First-principles data

r2SCAN+rVV10 gives a freestanding HfO₂ membrane with (111) faces and 5 cation layers, derived from the polar oIII polymorph (Pca2_1) (polarization along c, H₂O adsorbed on both sides, 3 per side per 45 Å² surface cell) (remark: not checked against measurements; sensitive to the arrangement of H; the k-mesh can miss a band edge) a depth of the bulk conduction band minimum below the vacuum level of the positive polar face of 0.54 eV and a bulk-referenced electron affinity (negative polarization face) of 2.64 eV.
r2SCAN + Boltzmann transport with a constant mean free path gives Hf₂Pd (No. 227) (r²SCAN geometry) (remark: not checked against measurements; it has a gap, or nearly one, in some functional, so may be no metal) a three-axis-averaged transverse orbital Δρ/ρ(0) at Bℓ = 100 T nm (ℓ the mean free path) of 2.6 %, a three-axis-averaged transverse orbital Δρ/ρ(0) at Bℓ = 1000 T nm (ℓ the mean free path) of 59 %, an orbital magnetoresistance with field parallel to current (average of three axes, B times mean free path = 100 T nm) of 1.2 % and an orbital magnetoresistance with field parallel to current (average of three axes, B times mean free path = 1000 T nm) of 13 %.
RPBE on rescaled r2SCAN geometries predicts that an isolated 1.77 nm thick (001) slab of niobium monoarsenide (No. 109) (asymmetric slab of 12 atomic layers, ordered N adlayer (8.3 atoms/nm²) on the Nb-terminated top surface, 300 K, transport along the lower-conductivity in-plane <100> direction) (remark: not checked against measurements) has a ballistic Landauer conductance per width of 6.32 G₀/nm, a Sharvin conductance per unit area of 0.275 ×10¹⁵ S/m², a conductance per unit cross section relative to bulk in the ballistic limit of 5.14, a conductivity normalised by its bulk value at the same constant τ of 4.10 and a ballistic conductance normalized to the clean-film value in the same crystallographic direction of 1.02.
r2SCAN+rVV10 gives the reaction O-H* + MoO2(acac)2 → O-MoO(OH)(acac)2* (MoO2(acac)2 = bis(acetylacetonato)dioxomolybdenum) on model native oxide of Mo: a-MoO₃, 4.1 OH nm⁻² (A = 1.46 nm² per cell) (remark: not checked against measurements; one patch of a glass that a learned potential made) a reaction energy to the adsorbed products, relative to the separated reactants of -0.77 eV.
r2SCAN + Boltzmann transport with a constant mean free path gives BaMgGe (No. 129) (r²SCAN geometry) (remark: this method missed its lab check; its Fermi surface is small, so slight doping could change this greatly; the mean Hall coefficient's sign depends on the scattering that is assumed; the bands' parts of the mean Hall coefficient nearly cancel, so unequal scattering could change even its sign; so anisotropic that a polycrystal's value can lie far from the mean) an ordinary RH at 295 K (H ∥ a, low-field limit, negative if electron-like) of -1.17 ×10⁻¹⁰ m³/C, a low-field ordinary Hall coeff. (295 K, B ∥ c, n-type negative) of 25.6 ×10⁻¹⁰ m³/C and a low-field ordinary Hall constant at 295 K, averaged over field directions (positive if hole-like) of 7.75 ×10⁻¹⁰ m³/C.
hybrid DFT (HSE06) gives the Hᵢ–P_{In} center in zinc-blende indium monophosphide (lowest-energy structure taken separately for each charge) a shift of the defect formation energy on -1.5% hydrostatic volume change, q = +1, Fermi level pinned at the valence band maximum of -19 meV, a shift of the defect formation energy on +1.5% hydrostatic volume change, q = +1, Fermi level pinned at the valence band maximum of 14 meV, a change in defect formation energy at -2% biaxial strain in the (001) plane, most favorable orientation, charge state +1, Fermi level at the VBM of 40 meV, a change in defect formation energy at +2% biaxial strain in the (001) plane, most favorable orientation, charge state +1, Fermi level at the VBM of 135 meV, a strain-induced shift in formation energy for the lowest-energy defect orientation, uniaxial stress along [110], -1% strain, q = +1, EF = E_VBM of 9 meV and a strain-induced shift in formation energy for the lowest-energy defect orientation, uniaxial stress along [110], +1% strain, q = +1, EF = E_VBM of -1 meV.
LC-ωPBE-D3(BJ)/SMD//B3LYP-D4 predicts that the aqueous cleavage of the Ge-H bond of Ge(GeH3)(OH)2-H (a cluster model of germanium) by HF2⁻ (3 further explicit waters, etchant at 1 mol/L, associative path) (remark: this method missed its lab check; the change with temperature is unreliable; ωB97M-V's barriers for Ge and SiGe are far above those from measured etch rates) has a log10 of the Eyring rate constant per bond (s⁻¹) at 80 °C and 1 M etchant of -6.8.
harmonic transition-state theory on RPBE//rev-vdW-DF2 predicts that the reaction CH2CH2OH* → CH2CHOH* + H* on Ru(0001) has a 200 °C forward rate constant, log10(k/s⁻¹) of 8.2, a 300 °C forward rate constant, log10(k/s⁻¹) of 9.0, a 400 °C forward rate constant, log10(k/s⁻¹) of 9.6 and a log₁₀(k_−1/s⁻¹), reverse step, per site with θ = 1 for each reacting adsorbate, T = 300 °C of 6.0.
optB88-vdW on rev-vdW-DF2 geometries predicts that an ordered monolayer of the phosphonic acid C10H6F17O3P (R-PO(OH)2 → RPO3H* + H*, R = 1H,1H,2H,2H-perfluorodecyl, H* on a surface anion) on pristine (1̄11) facet of monoclinic-phase ZrO₂ (coverage 2.25 molecules nm⁻², 1 per surface cell) (remark: not checked against measurements; protons moved, so the layer isn't quite the equation's product) has a reaction energy per molecule relative to the uncoated surface and gas-phase molecules (negative = favorable) of -4.58 eV.
B2GP-PLYP-D3(BJ)//ωB97X-D3(BJ) gives the gas-phase dissociation AlH3(SMe2) → AlH2(SMe2) + H (remark: not checked against measurements) a bond dissociation energy D_0 of 3.59 eV.
r2SCAN+rVV10 gives the band of the skeletal bend at CH bonded to two C (mixed with the skeletal bend at C bonded to three C; one mode per cell) at the reacting site after the step O-H* + Hf(MeCp)2Me(OMe) → O-Hf(MeCp)2(OMe)* + CH4 on hydroxylated alpha-Al₂O₃ (0001) carrying 15.3 × 10¹⁴ bridging OH/cm² (in-plane cell area of 1.4 nm²) (remark: the product may have lower forms) a band composition (share of the assigned motion) of 50 %.
harmonic transition-state theory on RPBE//rev-vdW-DF2 predicts that the reaction Co(Cp)* → Co(cyclo[CCHCHCHCH])* + H* on Co/Si-terminated CoSi(100) has a 200 °C forward rate constant, log10(k/s⁻¹) of 2.7, a 300 °C forward rate constant, log10(k/s⁻¹) of 4.4, a 400 °C forward rate constant, log10(k/s⁻¹) of 5.6 and a log₁₀(k_−1/s⁻¹), reverse step, per site with θ = 1 for each reacting adsorbate, T = 300 °C of 10.7.